Simulation summary

Within GFN1-xTB (tight binding), trigonal GeSi$_{5}$C$_{6}$ (space group P3m1) (biaxially strained by -4.5% in the (0001) plane, cell otherwise fixed) is found to have a calculated band gap of 2.09 eV.
Within DFT (PBE), rock-salt lanthanum monoarsenide is found to have a calculated band gap of 0.00 eV.
Within DFT-LDA, AuBr (space group P42/ncm) (+2% uniaxial strain along [100], other dimensions held) is found to have a calculated band gap of 1.39 eV.
Within DFT (PBE), a nanosheet of tungsten disulphide (both in-plane lattice constants changed by +1%) is found to have a calculated band gap of 1.61 eV.
Within r2SCANh, orthorhombic Pb$_{2}$HfTiO$_{6}$ (space group Pmm2) (+1.5% uniaxial deformation along [010], cell otherwise fixed) is found to have a calculated band gap of 3.49 eV.
trigonal InAl$_{5}$N$_{6}$ (space group P3m1) was studied in HSE06@PBE, where its calculated band gap equals 2.62 eV.
tetragonal hafnium zirconate (space group P$\bar{4}$m2) was studied in rev-vdW-DF2, where its calculated band gap equals 4.30 eV.
Within DFT (PBEsol), orthorhombic AuSn$_{4}$ (space group Ccce) (uniaxially strained by +2.4% along [001]) is found to have a calculated band gap of 0.00 eV.